DFT results

- tetragonal CaCrRh₂ (P4/mmm), at 12 GPa: LDA electronic density of states near the Fermi level (within about 0.2 eV) 1.126 states/eV per atom, average Fermi velocity 2.605 10⁵ m/s, highest spin magnetic moment among all atomic sites 0.000 Bohr magnetons, degree of spin polarisation around E_F 12.14 %
- monoclinic La₂Zn₃Ag₅ (C2): v2-sregTM electronic density of states near the Fermi level (within about 0.2 eV) 0.637 states/eV per atom